RbSc₂NbO₆ (R3̄, #148) by PBE0 => volume 17 Å³/atom
CaHfZrN3 (P-3m1) by DFT (r2SCAN) => volume 13 Å³/atom
PaS (Fm3̄m, #225) by DFT (r2SCAN) => volume 21 Å³/atom
TiTa3Re2C (Fd-3m) by DFT (r2SCAN) => volume 15 Å³/atom
MgB₁₂C₂ (Imma, #74) by DFT (r2SCAN) => volume 7 Å³/atom
Li2ZrN2 (P-3m1) by DFT (r2SCAN) => volume 10 Å³/atom
Ta₂W₂O₁₁ (C2/m, #12) by r2SCAN+U => volume 14 Å³/atom
MgBe₃Se₄ (P4̄3m, #215) by DFT (r2SCAN) => volume 19 Å³/atom
SnTa₂TeO₁₀ (P1, #1) by DFT (r2SCAN) => volume 12 Å³/atom
In₂TiS₅ (C2/m, #12) by r2SCAN+rVV10 => volume 22 Å³/atom
K₃CuMg₂Si₂O₈ (Pca2₁, #29) by r2SCAN+rVV10 => volume 14 Å³/atom
La₂Te₅ (Cmcm, #63) by r2SCAN+rVV10 => volume 32 Å³/atom